Calculated properties

We ran r2SCAN+rVV10 on β-tellurium monoiodide [C2/m] (T = 600 K) and found that its lattice thermal conductivity κ_l in the b direction is 0.90 W/(m·K).